Simulation summary

[HISS] H interstitial close to the Si(001)/HfSiO4 interface, 0.2 Å into the amorphous HfSiO4 from interface 1, the upper (001) face of Si against HfSiO4, bonded to 1 Hf + 1 Si at charge +1, bonded to 1 Si at charge -1 (remark: one site in one model; one charge is only metastable; includes a wider rearrangement of the stack; not converged with the cell's size; the same calculation in HSE06 missed its lab check): (+1/-1) charge transition level above the Si VBM = 1.53 eV
[r²SCAN] H interstitial close to the Si(110)/SiO2 interface, 1.3 Å into the amorphous SiO2 from interface 1, bonded to 2 Si at charge +1, bonded to 1 Si at charge -1 (remark: one site in one model; its rebonding leaves an atom further out short of a bond; its depth differs with its charge; the same calculation in HSE06 missed its lab check): (+1/-1) charge transition level above the Si VBM = 0.55 eV